Calculated properties

Calculations on Zr2TiMg3 (P4/mmm) with GGA-PBEsol yield an elastic tensor component C33 of 81.92 GPa, an elastic tensor component C44 of 67.27 GPa and a polycrystalline Poisson's ratio ν (Hill average) of 0.324.

With r²SCAN, we obtain for TiCr₂Co₉ (P4/mmm) an elastic tensor component C33 of 425.4 GPa, an elastic tensor component C44 of 206.2 GPa, a polycrystalline Poisson's ratio ν (Hill average) of 0.247, a polycrystalline longitudinal sound velocity of 7.403 km/s, a S-wave velocity of the polycrystalline material of 4.293 km/s and a Debye temperature (elastic) of 648.1 K.

Calculations on KAlSe₂ (I4/mcm) with PBEsol+D3(BJ) yield an elastic tensor component C33 of 104.2 GPa, an elastic tensor component C44 of 22.38 GPa, a polycrystalline Poisson's ratio ν (Hill average) of 0.220, a polycrystalline longitudinal sound velocity of 4.088 km/s, a S-wave velocity of the polycrystalline material of 2.450 km/s and a Debye temperature (elastic) of 279.9 K.

Calculations on KTaO₂ (P6₃/mmc) with r²SCAN yield an elastic tensor component C33 of 309.9 GPa, an elastic tensor component C44 of 77.36 GPa, a polycrystalline Poisson's ratio ν (Hill average) of 0.237, a polycrystalline longitudinal sound velocity of 6.021 km/s, a S-wave velocity of the polycrystalline material of 3.535 km/s and a Debye temperature (elastic) of 501.4 K.

With GGA-PBEsol, we obtain for TaCo2Al5 (I4/mmm) an elastic tensor component C33 of 256.7 GPa, an elastic tensor component C44 of 116.1 GPa, a polycrystalline Poisson's ratio ν (Hill average) of 0.218, a polycrystalline longitudinal sound velocity of 6.725 km/s, a S-wave velocity of the polycrystalline material of 4.037 km/s and a Debye temperature (elastic) of 558.9 K.

With HSE, we obtain for MgBi2O6 (P-31m) an elastic tensor component C33 of 121.1 GPa, an elastic tensor component C44 of 47.78 GPa, a polycrystalline Poisson's ratio ν (Hill average) of 0.299, a polycrystalline longitudinal sound velocity of 4.770 km/s, a S-wave velocity of the polycrystalline material of 2.553 km/s and a Debye temperature (elastic) of 362.6 K.

With GGA-PBEsol, we obtain for WNi₂Zn₃ (P4/mmm) an elastic tensor component C33 of 214.6 GPa, an elastic tensor component C44 of 117.0 GPa, a polycrystalline Poisson's ratio ν (Hill average) of 0.326, a polycrystalline longitudinal sound velocity of 5.075 km/s, a S-wave velocity of the polycrystalline material of 2.580 km/s and a Debye temperature (elastic) of 371.0 K.

Calculations on YAgTe₂ (P-3m1) with GGA-PBEsol yield an elastic tensor component C33 of 98.56 GPa, an elastic tensor component C44 of 23.23 GPa, a polycrystalline Poisson's ratio ν (Hill average) of 0.326, a polycrystalline longitudinal sound velocity of 3.587 km/s, a S-wave velocity of the polycrystalline material of 1.821 km/s and a Debye temperature (elastic) of 202.2 K.

With r²SCAN, we obtain for Nb3Mo3Ni2 (P4mm) an elastic tensor component C33 of 294.6 GPa, an elastic tensor component C44 of 83.44 GPa, a polycrystalline Poisson's ratio ν (Hill average) of 0.346, a polycrystalline longitudinal sound velocity of 5.753 km/s, a S-wave velocity of the polycrystalline material of 2.791 km/s and a Debye temperature (elastic) of 376.1 K.

With HSE, we obtain for Sc₂AuAl (P4/mmm) an elastic tensor component C33 of 116.4 GPa and an elastic tensor component C44 of 72.58 GPa.

With HISS, we obtain for BaSrPb (P4/nmm) (lattice fixed to that of BaCaPb) an elastic tensor component C33 of 57.91 GPa, an elastic tensor component C44 of 12.82 GPa, a polycrystalline Poisson's ratio ν (Hill average) of 0.285, a polycrystalline longitudinal sound velocity of 2.998 km/s, a S-wave velocity of the polycrystalline material of 1.643 km/s and a Debye temperature (elastic) of 159.5 K.

Calculations on Li4RhAg3 (R-3m) with r²SCAN yield an elastic tensor component C33 of 114.3 GPa, an elastic tensor component C44 of 15.10 GPa, a polycrystalline Poisson's ratio ν (Hill average) of 0.378, a polycrystalline longitudinal sound velocity of 3.497 km/s, a S-wave velocity of the polycrystalline material of 1.551 km/s and a Debye temperature (elastic) of 215.1 K.

With GGA-PBEsol, we obtain for Hf3Co4Al (R-3m) (on the lattice of Hf3Ru4Al) an elastic tensor component C33 of 208.8 GPa, an elastic tensor component C44 of 64.13 GPa, a highest spin magnetic moment among all atomic sites of 1.005 μB, a polycrystalline Poisson's ratio ν (Hill average) of 0.264, a polycrystalline longitudinal sound velocity of 4.406 km/s and a S-wave velocity of the polycrystalline material of 2.497 km/s.

Calculations on TiSnO₄ (I-4m2) with GGA-PBEsol yield an elastic tensor component C33 of 218.5 GPa, an elastic tensor component C44 of 30.96 GPa, a polycrystalline Poisson's ratio ν (Hill average) of 0.379, a polycrystalline longitudinal sound velocity of 6.917 km/s, a S-wave velocity of the polycrystalline material of 3.050 km/s and a Debye temperature (elastic) of 439.9 K.

With r²SCAN, we obtain for Sc5Sb4S (I4/mmm) an elastic tensor component C33 of 170.6 GPa, an elastic tensor component C44 of 33.48 GPa, a polycrystalline Poisson's ratio ν (Hill average) of 0.246, a polycrystalline longitudinal sound velocity of 5.090 km/s, a S-wave velocity of the polycrystalline material of 2.954 km/s and a Debye temperature (elastic) of 338.4 K.

With GGA-PBEsol, we obtain for La2ZrO2 (I4/mmm) an elastic tensor component C33 of 55.35 GPa, an elastic tensor component C44 of 15.93 GPa, a polycrystalline Poisson's ratio ν (Hill average) of 0.278, a polycrystalline longitudinal sound velocity of 3.641 km/s, a S-wave velocity of the polycrystalline material of 2.020 km/s and a Debye temperature (elastic) of 231.7 K.

Calculations on Ti2Cu2GeSiSb2 (P-4m2) with HSE yield an elastic tensor component C33 of 118.1 GPa, an elastic tensor component C44 of 60.62 GPa, a polycrystalline Poisson's ratio ν (Hill average) of 0.281, a polycrystalline longitudinal sound velocity of 5.080 km/s, a S-wave velocity of the polycrystalline material of 2.805 km/s and a Debye temperature (elastic) of 363.1 K.

With HSE, we obtain for Cs₂YScS₄ (P-3m1) an elastic tensor component C33 of 95.08 GPa, an elastic tensor component C44 of 24.78 GPa, a polycrystalline Poisson's ratio ν (Hill average) of 0.250, a polycrystalline longitudinal sound velocity of 4.563 km/s, a S-wave velocity of the polycrystalline material of 2.633 km/s and a Debye temperature (elastic) of 288.8 K.

Calculations on SrIr₂Si₂ (I4/mmm) with GGA-PBEsol yield an elastic tensor component C33 of 157.6 GPa, an elastic tensor component C44 of 93.27 GPa, a polycrystalline Poisson's ratio ν (Hill average) of 0.203, a polycrystalline longitudinal sound velocity of 5.003 km/s, a S-wave velocity of the polycrystalline material of 3.054 km/s and a Debye temperature (elastic) of 387.1 K.

With GGA-PBEsol, we obtain for MgIn₂Se₄ (I-4) an elastic tensor component C33 of 43.61 GPa, an elastic tensor component C44 of 22.40 GPa, a polycrystalline Poisson's ratio ν (Hill average) of 0.277, a polycrystalline longitudinal sound velocity of 3.163 km/s, a S-wave velocity of the polycrystalline material of 1.756 km/s and a Debye temperature (elastic) of 192.1 K.

With r²SCAN, we obtain for LaSi3 (Pm-3m) an elastic tensor component C33 of 126.0 GPa, an elastic tensor component C44 of 56.33 GPa, a highest zone-center phonon frequency of the computed cell of 256.3 cm⁻¹, a polycrystalline Poisson's ratio ν (Hill average) of 0.231, a polycrystalline longitudinal sound velocity of 5.530 km/s and a S-wave velocity of the polycrystalline material of 3.272 km/s.

With GGA-PBEsol, we obtain for Sc₅Bi₄S (I4/mmm) (lattice fixed to that of Sc₅Sb₄S) an elastic tensor component C33 of 208.8 GPa, an elastic tensor component C44 of 24.78 GPa, a polycrystalline Poisson's ratio ν (Hill average) of 0.297, a polycrystalline longitudinal sound velocity of 4.224 km/s, a S-wave velocity of the polycrystalline material of 2.270 km/s and a Debye temperature (elastic) of 265.2 K.

Calculations on Sn2HgS3 (I4/mmm) with LDA yield an elastic tensor component C33 of 111.4 GPa, an elastic tensor component C44 of 11.18 GPa, a polycrystalline Poisson's ratio ν (Hill average) of 0.353, a polycrystalline longitudinal sound velocity of 3.845 km/s, a S-wave velocity of the polycrystalline material of 1.832 km/s and a Debye temperature (elastic) of 219.2 K.

Calculations on YScSb (I4/mmm) with N12 yield an elastic tensor component C33 of 164.3 GPa, an elastic tensor component C44 of 47.86 GPa, a polycrystalline Poisson's ratio ν (Hill average) of 0.238, a polycrystalline longitudinal sound velocity of 4.916 km/s, a S-wave velocity of the polycrystalline material of 2.882 km/s and a Debye temperature (elastic) of 328.0 K.

With GGA-PBEsol, we obtain for MgBeHg₂Te₄ (P3m1) an elastic tensor component C33 of 85.14 GPa, an elastic tensor component C44 of 12.36 GPa, a polycrystalline Poisson's ratio ν (Hill average) of 0.345, a polycrystalline longitudinal sound velocity of 3.142 km/s, a S-wave velocity of the polycrystalline material of 1.528 km/s and a Debye temperature (elastic) of 162.5 K.

With r2SCAN+D3(BJ), we obtain for ScAl₃S₄F₄ (P3m1) an elastic tensor component C33 of 22.14 GPa, an elastic tensor component C44 of 10.91 GPa and a polycrystalline Poisson's ratio ν (Hill average) of 0.305.

With HSE, we obtain for Cs₃ClBr₂ (P-3m1) an elastic tensor component C33 of 16.26 GPa, an elastic tensor component C44 of 8.42 GPa, a polycrystalline Poisson's ratio ν (Hill average) of 0.290, a polycrystalline longitudinal sound velocity of 2.346 km/s, a S-wave velocity of the polycrystalline material of 1.276 km/s and a Debye temperature (elastic) of 117.0 K.

Calculations on Sc₄CoPd₂Zn (R-3m) with GGA-PBEsol yield an elastic tensor component C33 of 175.9 GPa, an elastic tensor component C44 of 43.28 GPa, a polycrystalline Poisson's ratio ν (Hill average) of 0.331, a polycrystalline longitudinal sound velocity of 5.189 km/s, a S-wave velocity of the polycrystalline material of 2.610 km/s and a Debye temperature (elastic) of 339.6 K.

Calculations on TiGaBr6 (R-3) with r²SCAN yield an elastic tensor component C33 of 65.84 GPa, an elastic tensor component C44 of 25.39 GPa, a polycrystalline Poisson's ratio ν (Hill average) of 0.187, a polycrystalline longitudinal sound velocity of 3.455 km/s, a S-wave velocity of the polycrystalline material of 2.143 km/s and a Debye temperature (elastic) of 234.6 K.

Calculations on VMo₅N₃ (P3m1) with GGA-PBEsol yield an elastic tensor component C33 of 491.2 GPa, an elastic tensor component C44 of 101.5 GPa, a polycrystalline Poisson's ratio ν (Hill average) of 0.360, a polycrystalline longitudinal sound velocity of 6.977 km/s, a S-wave velocity of the polycrystalline material of 3.265 km/s and a Debye temperature (elastic) of 484.6 K.

With r²SCAN, we obtain for Zr₂RuGe₂ (P4/mbm) an elastic tensor component C33 of 243.4 GPa, an elastic tensor component C44 of 105.8 GPa, a polycrystalline Poisson's ratio ν (Hill average) of 0.298, a polycrystalline longitudinal sound velocity of 5.745 km/s, a S-wave velocity of the polycrystalline material of 3.083 km/s and a Debye temperature (elastic) of 395.0 K.

With GGA-PBEsol, we obtain for Zr₄CuIn₃ (P4/mmm) an elastic tensor component C33 of 157.8 GPa, an elastic tensor component C44 of 74.10 GPa, a polycrystalline Poisson's ratio ν (Hill average) of 0.291, a polycrystalline longitudinal sound velocity of 4.737 km/s, a S-wave velocity of the polycrystalline material of 2.570 km/s and a Debye temperature (elastic) of 314.2 K.